Q: What does vdW-DF give for a substitutional gallium impurity at the cadmium site (Ga(Cd)) (site 3 of 3) in Cd3Zn2S3Te2 in Cm (site fraction 1/9)?
A: The substitutional energy is 0.67 eV.

Task: estimate the HSE06 result for a substitutional hafnium impurity at the tantalum site (Hf(Ta)) in tantalum niobium molybdenum phosphide Ta2Nb2MoP5 in P-6m2 (site fraction 1/6) (remark: doubtful: it includes the strain energy of another functional's geometry).
Answer: substitutional energy -0.36 eV

Q: What does LDA give for a substitutional carbon impurity at the nitrogen site (C(N)) (site 4 of 6) in scandium indium aluminum nitride Sc2In3AlN6 in Pmm2 (site fraction 1/12) (remark: doubtful: it includes the strain energy of another functional's geometry)?
A: The substitutional energy is 4.11 eV.

Task: estimate the PBEsol result for a substitutional beryllium impurity at the germanium site (Be(Ge)) in Cr3Si-type V3Ge (site fraction 1/8).
Answer: substitutional energy 1.85 eV

Q: What does HSE06 give for Cd substituting for Sc in Sc2WRh9 in P4/mmm (1 in 8)?
A: The substitutional energy is 2.91 eV.

Q: What does r²SCAN give for a substitutional gallium impurity at the manganese site (Ga(Mn)) in L21 MnCo2Al (site fraction 1/8)?
A: The substitutional energy is 0.22 eV.

Q: What does HSE06 give for a substitutional indium impurity at the copper site (In(Cu)) in stannite Cu2ZnSnSe4 (site fraction 1/10) (remark: doubtful)?
A: The substitutional energy is 1.30 eV.

Q: What does N12 give for Hg substituting for Sc (site 1 of 4) in Sc4HfTiO10 in Cm (1 in 12) (remark: doubtful: it includes the strain energy of another functional's geometry)?
A: The substitutional energy is 10.23 eV.

Task: estimate the r²SCAN result for a substitutional tellurium impurity at the selenium site (Te(Se)) in Mg6S5Se in C2/m (site fraction 1/6).
Answer: substitutional energy 1.58 eV

Task: estimate the r²SCAN+D3(BJ) result for a substitutional magnesium impurity at the tellurium site (Mg(Te)) in β-GaTe (site fraction 1/16).
Answer: substitutional energy 2.51 eV

Task: estimate the PET-MAD-S 1.6 (machine-learned potential) result for Bi substituting for Pb in Pb2TiNbO6 in Fm-3m (1 in 8).
Answer: substitutional energy 2.15 eV

Task: estimate the GAM result for a substitutional oxygen impurity at the germanium site (O(Ge)) (next to 3 Ge and 1 Sn) in Sn5Ge3Si4 in P3m1 (site fraction 1/9).
Answer: substitutional energy -0.09 eV